DFT results

V_O–N complex near the a-Al2O3/a-InGaZnO4 interface, 1.2 Å into the amorphous Al2O3 from interface 1
functional: r²SCAN
remark: one site in one model; the glass itself may hold the carrier; the passivant doesn't stay bonded at the defect; includes a wider rearrangement of the stack; an unsure charge correction; its depth differs with its charge; the same calculation in HSE06 missed its lab check
+5/+4 trap level above the valence band edge of amorphous InGaZnO4: 0.33 eV

N_O point defect close to the interface of amorphous SiO2 on amorphous InGaZnO4, 3.0 Å into the amorphous InGaZnO4 from interface 1, at a site bonded to 1 Ga + 1 In + 2 Zn
functional: TASK
remark: one site in one model; a metastable level in HSE06; includes a wider rearrangement of the stack; not converged with the cell's size; an unsure charge correction; its depth differs with its charge; the same calculation in HSE06 missed its lab check
+3/+2 trap level above the valence band edge of amorphous InGaZnO4: 1.43 eV